Simulation summary

Compound, Space group, System, Method, Remark, Substitution energy E_sub [eV]
copper(II) tantalate, Imm2, "Nb-for-Ta substitution, 1 in 8", DFT (PBEsol), -, 0.7
Ba₂CuGa₇, C222, "Sn-for-Ga substitution (site 1 of 5), 1 in 21", MACE-MPA-0 (machine-learned potential), -, 0.1
In₃GaSe₄, R3m, "Te-for-Se substitution (site 3 of 4), 1 in 16", rVV10, -, 0.3
V₂GaC, P6₃/mmc, "Au-for-vanadium substitution, 1 in 16", optB88-vdW, doubtful: it includes the strain energy of another functional's geometry, 3.4
6R-tantalum diselenide, -, "W-for-Ta substitution (site 1 of 2), 1 in 8", DFT (PBEsol), doubtful: it includes the strain energy of another functional's geometry, 1.6
Pt4CuSe8, R-3m, "P substituting for Se (3-fold site), 1 in 16", SevenNet-l3i5 (machine-learned potential), -, -0.1
YAu8Al2, C2/m, "La substituting for Y, 1 in 4", PET-MAD-S 1.6 (machine-learned potential), -, 0.1
ScIn5N6, P31m, "C substituting for N (site 2 of 3), 1 in 18", vdW-DF-cx, doubtful: it includes the strain energy of another functional's geometry, 3.9
Ca₅Pd₂, P1̄, "Ti-for-Ca substitution (4-fold site), 1 in 20", DFT (PBEsol), -, 1.3
Ga₄NPAs₂, Pmm2, "Sb-for-P substitution, 1 in 4", MACE-MPA-0 (machine-learned potential), -, 0.8
1T-titanium disulfide, -, "Pt-for-Ti substitution, 1 in 9", rev-vdW-DF2, doubtful: it includes the strain energy of another functional's geometry, 3.5
Pt₂NiAl₃, R3m, "Ga-for-Al substitution (site 1 of 3), 1 in 12", LAK, doubtful: it includes the strain energy of another functional's geometry, 0.5